| crystal | space group | system | theory | result |
|---|---|---|---|---|
| Sr2Mn17C3 | R-3m | - | GGA-PBE | net spin moment 0.21 Bohr magnetons per atom |
| RbBiO3 | Pm-3m | - | GGA-PBEsol | density 7.326 g/cm3; nearest-neighbor distance averaged over all atoms 2.310 Å; length of lattice vector a 4.266 Å; average distance from the Rb site to its 12 nearest neighbors 3.016 Å |
| Mo2Al3 | I4/mmm | with the lattice vectors of Ru2Al3 | GGA-PBE | D(E) averaged from about 0.2 eV below to about 0.2 eV above EF 0.759 states/eV per atom; isotropically averaged Drude plasma energy 5.426 eV; ab-plane unscreened plasma frequency 6.041 eV; intraband plasma frequency ωp (E ∥ c) 3.918 eV; direction-averaged ρλ 7.779 10⁻¹⁶ Ω m²; basal-plane resistivity scaling figure of merit (ρ0λ) 6.356 10⁻¹⁶ Ω m² |
| Na2PtO6 | R-3 | P = 3 GPa | GGA-PBEsol | calculated E_gap 1.02 eV |